Simulation summary

When Ir2Te2IBr (space group Pmm2) is calculated with r²SCAN+rVV10, the V/N is 27 Å^3/atom.